Computed values

At the one-shot HSE06 on r²SCAN+rVV10 orbitals and geometries level, a free-standing (111) film of 5 cation layers cut from cubic P-43m HfO2 (with 2 × (O replaced by 2 F) on each face per 44 Å² cell) (remark: not checked against measurements; the film left that phase as it relaxed, and what it became depends on the search) shows a surface excess energy per unit area, averaged over the top and bottom surfaces and referenced to the crystal and free HF and H2O at 0 K of -0.588 J/m2 and a relative energy (references: monoclinic P21/c bulk, free HF and free H2O, 0 K) of 21.9 meV per cation.

At the LDA on r²SCAN+rVV10 geometries level, a slab model of the orthorhombic Pca21 Hf0.5Zr0.5O2 (111) surface (free-standing, 5 cation layers) (P ∥ c, alternating Hf/Zr planes, 2 × (OH⁻ on the P+ face, H⁺ on the P− face) adsorbed per 45 Å²) (remark: not checked against measurements; includes the effect of the field from its faces' net charge; it may have no barrier to the lower form; only metastable) shows a slab energy in excess of the bulk crystal and free H2O at 0 K, divided by the total area of both surfaces of 0.829 J/m2, an excess energy over the bulk monoclinic (P21/c) polymorph and free H2O molecules at 0 K of 278.1 meV per cation and a formation energy per pair of surface charges from the clean film and H2O (negative when energetically favoured) of -2.157 eV.

At the r²SCAN on r²SCAN+rVV10 geometries level, a free-standing (001) film of 6 cation layers cut from polar orthorhombic (Pca21) ZrO2 (polar axis c, with 1 HCl taken up on each face per 27 Å² cell, faces named by its polarization as cut) (remark: not checked against measurements; the film left that phase as it relaxed, and what it became depends on the search) shows a slab energy in excess of the bulk crystal and free HCl at 0 K, divided by the total area of both surfaces of 0.605 J/m2 and an excess energy over the bulk monoclinic (P21/c) polymorph and free HCl molecules at 0 K of 218.0 meV per cation.

At the one-shot HSE06 on r²SCAN+rVV10 orbitals and geometries level, a free-standing (001) film of 2 cation layers cut from brookite (Pbca) TiO2 (indexed on a 9.2 × 5.4 × 5.1 Å cell, bare) (remark: not checked against measurements; the film left that phase as it relaxed, and what it became depends on the search) shows a surface excess energy per unit area relative to the parent crystal, averaged over both sides of 0.490 J/m2.

At the r²SCAN on r²SCAN+rVV10 geometries level, a free-standing wurtzite (P6_3mc) GaN(0001) slab with 2 cation layers (bare, faces named by its polarization as cut) (remark: not checked against measurements; the film left that phase as it relaxed, and what it became depends on the search) shows a surface excess energy per unit area relative to the parent crystal, averaged over both sides of 1.373 J/m2, a ΔE vs. bulk WZ (P63mc) of 752.6 meV per cation and a vacuum-level shift on going from the negatively to the positively polarised face of 0.00 eV.

According to one-shot HSE06 on r²SCAN+rVV10 orbitals and geometries, a free-standing (010) film of 3 cation layers cut from θ (C2/m) Al2O3 (indexed on a 11.8 × 2.9 × 5.6 Å cell, bare) (remark: not checked against measurements; the film left that phase as it relaxed, and what it became depends on the search) has a surface excess energy per unit area relative to the parent crystal, averaged over both sides of 1.178 J/m2 and an energy relative to the bulk α (corundum, R-3c) phase of 830.5 meV per cation.